Computed values

Calculations on the (0001) surface of BaScGa (space group P-62m) with PBEsol yield a surface energy of 0.62 J/m2.